First-principles data

Compound & Symmetry & System & Method & Remark & Substitution energy E$_{sub}$ [eV] \\
\hline
ordered Ta$_{0.8}$Nb$_{0.2}$N & Cm & vanadium incorporated on the Ta sublattice (site 3 of 4), sublattice concentration 1/12 & r2SCAN-L & doubtful: it includes the strain energy of another functional's geometry & 0.19 \\